DFT results

*HCO → *CO + *H over Ir(100)
functional: RPBE//rev-vdW-DF2
remark: not checked against measurements
energy change of the surface reaction, each species adsorbed on its own: -1.19 eV

decomposition of adsorbed BH2OC(CF3)(CHC(CF3)(O)) to adsorbed hfac and BH2 on Rh(100), hfac: hexafluoroacetylacetonate
functional: optB88-vdW//rev-vdW-DF2
remark: not checked against measurements; a lower, chelated state may have been missed
energy change of the surface reaction, each species adsorbed on its own: -0.35 eV